Simulation summary

Q: What does PBE0+SOC give for Mg2Zn2S3Te (space group Amm2) (under uniaxial strain of -2.4% in the [010] direction)?
A: The volume is 23.3 Å³ per atom.

Q: What does r2SCAN give for WVRu6 (space group P-6m2)?
A: The volume is 13.8 Å³ per atom.

Task: estimate the MGGAC result for MgNb2Ni3 (space group P4/mmm) (+0.8% equibiaxial strain in (001)).
Answer: calculated bandgap 0.00 eV

Q: What does PBEsol give for ZrRh2Pd (space group P4/mmm)?
A: The DOS within ~0.2 eV of EF is 0.930 states/eV per atom, the ⟨vF⟩ is 3.770 10⁵ m/s, the Voigt–Reuss–Hill shear modulus is 111.6 GPa, the isotropic Young's modulus in the Voigt–Reuss–Hill (VRH) scheme is 287.0 GPa, the second-order elastic constant C11 is 333.5 GPa and the second-order elastic constant C12 is 162.3 GPa.